Calculated properties

Pb2TiVS6 (Pmm2), +1.6% biaxial strain in the (001) plane; HSE06; maximum site-projected spin moment: 1.002 μ_B